Computed values

1. Cu2MgSiTeSe3 (Cm): HSE06 calculated band gap 1.8 eV
2. MgZn15V16O48 (P1): r²SCAN+U energy of formation -2.2 eV per atom
3. antifluorite Rb2Se (Fm-3m): HSE06 calculated band gap 2.7 eV
4. Ti4SnN3 (P63/mmc): r2SCAN bulk modulus 207 GPa
5. Ce2Ta3O8Se2 (Pnnm): r2SCAN energy of formation -3.0 eV per atom
6. Hf2MoPd (001) (P4/mmm): r2SCAN adsorption energy of H by r2SCAN -0.74 eV, adsorption energy of S by r2SCAN -4.12 eV, adsorption energy of H less that of S by r2SCAN 3.37 eV
7. CaSnN2 (Pna21): HSE06 energy of formation -0.4 eV per atom
8. V5Ru6Ge (P2/m): r2SCAN net moment 0.0 μB per atom
9. LiMoO3 (Cc): r²SCAN+U energy of formation -2.1 eV per atom
10. Y3Rh7As4 (C2/m): r2SCAN shear modulus 73 GPa, Young's modulus 191 GPa
11. Dy5Se4 (10-14) (R-3m): r²SCAN+rVV10 surface energy 1.0 J/m²
12. GaTaF6 (Fm-3m): HSE06 calculated least direct gap 5.34 eV
13. Li3SrP2 (C2/m): r2SCAN bulk modulus 44 GPa
14. PaMoO5 (C2/c): r2SCAN net moment 0.0 μB per atom
15. Co4Ga3Ge (R3): r2SCAN density 8.82 g/cm³, energy above competing phases 50 meV/atom, cohesive energy 4.03 eV/atom, states at Fermi level 0.77 per eV per atom
16. TlGeF3 (P1): r²SCAN+rVV10 density 5.75 g/cm³, energy above competing phases 111 meV/atom, cohesive energy 3.95 eV/atom
17. TaReSi (231) (Ima2): r2SCAN surface energy 2.3 J/m²
18. CaLa8Sc7O24 (20-3) (P-1): PBEsol surface energy 1.1 J/m²
19. Ba3Ir2O9 (R-3m): r2SCAN volume 14 Å³ per atom
20. GaO (P63/mmc), without spin polarization: HSE06 calculated least direct gap 2.78 eV, density 5.17 g/cm³
21. SrCaAl4 (F-43m): r2SCAN net moment 0.0 μB per atom
22. LaAgO3 (R-3c): r²SCAN+rVV10 density 7.35 g/cm³, energy above competing phases 102 meV/atom, cohesive energy 5.12 eV/atom, states at Fermi level 0.17 per eV per atom
23. Bi2InO4F (C2/m): r2SCAN net moment 0.0 μB per atom
24. Ca2Mg2Zn15 (0001) (R-3m): r2SCAN (remark: on the CaZn6 side of (0001), next to Ca, Mg and Zn) energy of N2's fragments side by side in r2SCAN -0.53 eV